Calculated properties

When a surface Hf atom (bonded to 5 O and F, and to O of the adsorbate; 3.3 Å below the adsorbate-free surface's top heavy atom) beside reacted HCOOH (split into CHO2 (on Hf) and H (on O)) on amorphous HfO2 with 6.7 F per nm² (coverage 0.84 per nm²) is calculated with HSE06 ΔSCF on r2SCAN+rVV10 geometries (remark: its lab check passed, but had no case like this; one small patch, and a learned potential made the glass; the surface is metastable, as it has a lower form; its calibration, in a metal, may not carry over; other products may be lower; less sure for a transition metal in a compound), the Hf 4f7/2 core ionization energy (relative to the vacuum level of the surface with no adsorbate, calibrated using one experimental peak) is 22.55 eV.